Q: What does HSE06 (relaxed in HSE06) give for F on O's site in amorphous In-Ga-Zn oxide (In:Ga:Zn = 2:2:1) (Fermi level at the conduction band minimum, against ½F2 and ½O2) (remark: a learned potential made the glass; not checked against measurements; some sites trap no further electrons; some of its traps are shallow in r2SCAN, and may ionise in a larger cell)?
A: The formation energy spread (1σ) over sites at charge -1 is 0.45 eV.

Task: estimate the DD-PBE0 result for F on O's site in amorphous In-Ga-Zn oxide (In:Ga:Zn = 3:2:1) (Fermi level at the conduction band minimum, against ½F2 and ½O2) (remark: a learned potential made the glass; not checked against measurements; some of its traps are shallow in r2SCAN, and may ionise in a larger cell).
Answer: formation energy spread (1σ) over sites at charge -1 0.59 eV

Q: What does HSE06 (relaxed in HSE06) give for interstitial H in amorphous In-Ga-Zn oxide (In:Ga:Zn = 2:1:2) (Fermi level at the conduction band minimum, against ½H2) (remark: a learned potential made the glass; not checked against measurements)?
A: The formation energy spread (1σ) over sites at charge +1 is 0.23 eV and the standard deviation of E_form across sites for q = -1 (only the hydride included at q = -1) is 0.30 eV.

Task: estimate the HSE06 (relaxed in HSE06) result for an O vacancy holding two H in amorphous In-Ga-Zn oxide (In:Ga:Zn = 2:3:1) (Fermi level at the conduction band minimum, against ½O2 and ½H2) (remark: a learned potential made the glass; not checked against measurements).
Answer: formation energy spread (1σ) over sites at charge +2 0.54 eV and formation energy spread (1σ) over sites at charge 0 0.41 eV

Q: What does HISS give for an O vacancy in amorphous Ga2O3 (Fermi level at the conduction band minimum, against ½O2) (remark: a learned potential made the glass; not checked against measurements)?
A: The formation energy spread (1σ) over sites at charge +2 is 0.74 eV and the formation energy spread (1σ) over sites at charge 0 is 0.38 eV.

Task: estimate the DD-PBE0 result for interstitial H in amorphous Ga-Zn oxide (Ga:Zn = 1:5) (Fermi level at the conduction band minimum, against ½H2) (remark: a learned potential made the glass; not checked against measurements).
Answer: formation energy spread (1σ) over sites at charge +1 0.28 eV and standard deviation of E_form across sites for q = -1 (only the hydride included at q = -1) 0.32 eV

Task: estimate the HSE06 result for H_O in low-density a-InGaZnO4 (4.75 g/cm³) (EF = CBM, chemical-potential references ½O2, ½H2) (remark: a learned potential made the glass; not checked against measurements).
Answer: formation energy spread (1σ) over sites at charge +1 0.41 eV

Task: estimate the DD-PBE0 result for oxygen vacancy (V_O) in amorphous indium gallium oxide with In:Ga = 1:2 (EF − E_CBM = 0, Δμ = 0 with respect to ½O2) (remark: a learned potential made the glass; not checked against measurements; some of its traps are shallow in r2SCAN, and may ionise in a larger cell).
Answer: formation energy spread (1σ) over sites at charge 0 0.40 eV

Q: What does HISS give for a-In-Zn-O (In:Zn = 2:1) containing an F_i defect (EF − E_CBM = 0, Δμ = 0 with respect to ½F2) (remark: a learned potential made the glass; not checked against measurements)?
A: The formation energy spread (1σ) over sites at charge -1 is 0.30 eV.

Task: estimate the HSE06 (relaxed in HSE06) result for an O vacancy with one H inside, in amorphous InZnO (cation ratio In:Zn = 1:2) (EF = CBM, chemical-potential references ½O2, ½H2) (remark: a learned potential made the glass; not checked against measurements).
Answer: formation energy spread (1σ) over sites at charge +1 0.27 eV

Q: What does DD-PBE0 give for substitutional N on the O site in amorphous In-Ga-O (In:Ga = 2:1) (EF = CBM, chemical-potential references ½N2, ½O2) (remark: a learned potential made the glass; not checked against measurements, and a related check on crystals missed; a single hole may be bound too weakly)?
A: The formation energy spread (1σ) over sites at charge 0 is 0.16 eV.

Q: What does HSE06 give for substitutional F at the O site in a-InGaZnO with In:Ga:Zn = 5:1:3 (EF = CBM, chemical-potential references ½F2, ½O2) (remark: a learned potential made the glass; not checked against measurements; some sites trap no further electrons; some of its traps are shallow in r2SCAN, and may ionise in a larger cell)?
A: The formation energy spread (1σ) over sites at charge -1 is 0.69 eV.

Task: estimate the HSE06 (relaxed in HSE06) result for a-In-Zn-O (In:Zn = 1:1) containing an F_i defect (EF − E_CBM = 0, Δμ = 0 with respect to ½F2) (remark: a learned potential made the glass; not checked against measurements).
Answer: formation energy spread (1σ) over sites at charge -1 0.29 eV

Task: estimate the HSE06 (relaxed in HSE06) result for oxygen vacancy in amorphous indium–gallium–zinc oxide (In:Ga:Zn atomic ratio 5:1:6) (EF − E_CBM = 0, Δμ = 0 with respect to ½O2) (remark: a learned potential made the glass; not checked against measurements; some of its traps are shallow in r2SCAN, and may ionise in a larger cell).
Answer: formation energy spread (1σ) over sites at charge 0 0.42 eV

Task: estimate the HISS result for substitutional F at the O site in a-InGaZnO with In:Ga:Zn = 1:1:4 (EF = CBM, chemical-potential references ½F2, ½O2) (remark: a learned potential made the glass; not checked against measurements).
Answer: formation energy spread (1σ) over sites at charge +1 0.31 eV

Task: estimate the HISS result for an O vacancy occupied by a single H atom in amorphous In-Ga-Zn-O (In:Ga:Zn = 4:2:3) (EF = CBM, chemical-potential references ½O2, ½H2) (remark: a learned potential made the glass; not checked against measurements; some of its traps are shallow in r2SCAN, and may ionise in a larger cell).
Answer: formation energy spread (1σ) over sites at charge -1 0.50 eV

Q: What does DD-PBE0 give for H interstitial in amorphous In-Ga-Zn-O (In:Ga:Zn = 4:1:1) (EF − E_CBM = 0, Δμ = 0 with respect to ½H2) (remark: a learned potential made the glass; not checked against measurements)?
A: The formation energy spread (1σ) over sites at charge +1 is 0.18 eV and the standard deviation of E_form across sites for q = -1 (only the hydride included at q = -1) is 0.29 eV.

Task: estimate the r²SCAN result for Cl interstitial in amorphous In-Ga-Zn-O (In:Ga:Zn = 1:3:2) (EF − E_CBM = 0, Δμ = 0 with respect to ½Cl2) (remark: a learned potential made the glass; not checked against measurements).
Answer: formation energy spread (1σ) over sites at charge -1 0.35 eV

Q: What does HISS give for H interstitial in amorphous In-Ga-Zn-O (In:Ga:Zn = 10:1:1) (EF − E_CBM = 0, Δμ = 0 with respect to ½H2) (remark: a learned potential made the glass; not checked against measurements; some of its traps are shallow in r2SCAN, and may ionise in a larger cell)?
A: The formation energy spread (1σ) over sites at charge -1 is 0.56 eV.

Task: estimate the r²SCAN result for substitutional N on the O site in amorphous In-Zn-O (In:Zn = 1:5) (EF = CBM, chemical-potential references ½N2, ½O2) (remark: a learned potential made the glass; not checked against measurements, and a related check on crystals missed).
Answer: formation energy spread (1σ) over sites at charge +1 0.36 eV and formation energy spread (1σ) over sites at charge -1 0.19 eV

Q: What does HISS give for substitutional F at the O site in a-InGaZnO with In:Ga:Zn = 3:1:2 (EF = CBM, chemical-potential references ½F2, ½O2) (remark: a learned potential made the glass; not checked against measurements; some sites trap no further electrons; some of its traps are shallow in r2SCAN, and may ionise in a larger cell)?
A: The formation energy spread (1σ) over sites at charge -1 is 0.73 eV.

Q: What does DD-PBE0 give for a-In2O3:H_i (EF − E_CBM = 0, Δμ = 0 with respect to ½H2) (remark: a learned potential made the glass; not checked against measurements; some of its traps are shallow in r2SCAN, and may ionise in a larger cell)?
A: The formation energy spread (1σ) over sites at charge -1 is 0.50 eV.

Task: estimate the HSE06 (relaxed in HSE06) result for a-In-Ga-O (In:Ga = 1:5) containing an H_i defect (EF − E_CBM = 0, Δμ = 0 with respect to ½H2) (remark: a learned potential made the glass; not checked against measurements; some of its traps are shallow in r2SCAN, and may ionise in a larger cell).
Answer: formation energy spread (1σ) over sites at charge -1 0.36 eV

Q: What does r²SCAN give for H interstitial in amorphous In-Ga-Zn-O (In:Ga:Zn = 1:2:1) (EF − E_CBM = 0, Δμ = 0 with respect to ½H2) (remark: a learned potential made the glass; not checked against measurements)?
A: The formation energy spread (1σ) over sites at charge +1 is 0.26 eV and the standard deviation of E_form across sites for q = -1 (only the hydride included at q = -1) is 0.37 eV.

Task: estimate the HSE06 result for an O vacancy holding two H in amorphous In-Ga oxide (In:Ga = 1:1) (Fermi level at the conduction band minimum, against ½O2 and ½H2) (remark: a learned potential made the glass; not checked against measurements).
Answer: formation energy spread (1σ) over sites at charge +2 0.33 eV and formation energy spread (1σ) over sites at charge 0 0.23 eV

Q: What does DD-PBE0 give for substitutional N on the O site in amorphous In-Ga-O (In:Ga = 3:1) (EF = CBM, chemical-potential references ½N2, ½O2) (remark: a learned potential made the glass; not checked against measurements, and a related check on crystals missed)?
A: The formation energy spread (1σ) over sites at charge +1 is 0.38 eV and the formation energy spread (1σ) over sites at charge -1 is 0.33 eV.

Q: What does DD-PBE0 give for substitutional F at the O site in a-InGaZnO with In:Ga:Zn = 1:1:2 (EF = CBM, chemical-potential references ½F2, ½O2) (remark: a learned potential made the glass; not checked against measurements; some of its traps are shallow in r2SCAN, and may ionise in a larger cell)?
A: The formation energy spread (1σ) over sites at charge -1 is 0.71 eV.

Q: What does r²SCAN give for F on O's site in amorphous In-Ga-Zn oxide (In:Ga:Zn = 1:3:6) (Fermi level at the conduction band minimum, against ½F2 and ½O2) (remark: a learned potential made the glass; not checked against measurements; some of its traps are shallow in r2SCAN, and may ionise in a larger cell)?
A: The formation energy spread (1σ) over sites at charge -1 is 0.35 eV.

Task: estimate the HSE06 (relaxed in HSE06) result for H interstitial in amorphous In-Ga-Zn-O (In:Ga:Zn = 1:4:1) (EF − E_CBM = 0, Δμ = 0 with respect to ½H2) (remark: a learned potential made the glass; not checked against measurements; some of its traps are shallow in r2SCAN, and may ionise in a larger cell).
Answer: formation energy spread (1σ) over sites at charge -1 0.33 eV

Q: What does HSE06 (relaxed in HSE06) give for F interstitial in amorphous In-Ga-Zn-O (In:Ga:Zn = 3:1:1) (EF − E_CBM = 0, Δμ = 0 with respect to ½F2) (remark: a learned potential made the glass; not checked against measurements)?
A: The formation energy spread (1σ) over sites at charge -1 is 0.25 eV.